DFT results

## O4 Pb1 Ti1 (space group Cmmm, No. 65)
r²SCAN+rVV10 results
rigidity modulus: 78 GPa
modulus of elasticity: 205 GPa

## Pd27 Rh3 Y10 (space group I4/m, No. 87)
DFT-PBEsol results
rigidity modulus: 64 GPa
modulus of elasticity: 167 GPa

## Ga1 Ir4 (space group I4/mmm, No. 139)
DFT-PBEsol results
rigidity modulus: 141 GPa
modulus of elasticity: 368 GPa

## Li2 O6 Pb1 Te1 (space group Pnn2, No. 34)
r²SCAN+rVV10 results
rigidity modulus: 48 GPa
modulus of elasticity: 123 GPa

## HfPd2Cu (space group I4/mmm)
DFT (r2SCAN) results
rigidity modulus: 68 GPa
modulus of elasticity: 181 GPa

## MgPd4 (space group I4/m)
DFT (r2SCAN) results
rigidity modulus: 52 GPa
modulus of elasticity: 140 GPa

## Al1 Au2 Sc1 (space group Cmcm, No. 63)
DFT (r2SCAN) results
rigidity modulus: 36 GPa
modulus of elasticity: 98 GPa

## wurtz-stannite Ag2CdGeS4
DFT (r2SCAN) results
rigidity modulus: 16 GPa
modulus of elasticity: 43 GPa

## B20 OsSi
DFT (r2SCAN) results
rigidity modulus: 88.1 GPa
modulus of elasticity: 234 GPa

## Ce1 O3 Rb2 (space group C2/m, No. 12)
DFT (r2SCAN) results
rigidity modulus: 28 GPa
modulus of elasticity: 74 GPa

## N6 Re3 Zn1 (space group P6_3/mcm, No. 193)
DFT-PBEsol results
rigidity modulus: 66 GPa
modulus of elasticity: 177 GPa

## Ga2 Ir2 La1 (space group P4/nmm, No. 129)
DFT (r2SCAN) results
rigidity modulus: 41 GPa
modulus of elasticity: 112 GPa

## Au4 C3 Ti4 (space group P4/mmm, No. 123)
DFT (r2SCAN) results
rigidity modulus: 74 GPa
modulus of elasticity: 195 GPa

## K1 Sb4 Ta30 W4 (space group P4/mmm, No. 123)
r²SCAN+rVV10 results
rigidity modulus: 43 GPa
modulus of elasticity: 113 GPa

## Sc8ThN9 (space group I4/mmm)
DFT (r2SCAN) results
rigidity modulus: 138 GPa
modulus of elasticity: 336 GPa

## ordered In1.5Al5.5O9 (space group R32, No. 155)
r²SCAN+rVV10 results
rigidity modulus: 41 GPa
modulus of elasticity: 112 GPa